Crystal & System & Method & Remark & ¹⁷O C_Q [MHz] \\
\hline
InGaZnO₄ in the amorphous state & O atom (bonded to 3 In and 1 Zn; 2.94 Å from the defect) at interstitial H (charge +1; as a hydroxyl; nearest metals Ga at 2.3 Å, Zn at 2.5 Å, Zn at 2.5 Å, In at 2.6 Å and Zn at 2.7 Å) & LAK on r2SCAN geometries & such values missed their lab check; a learned potential made the glass & 3.03 \\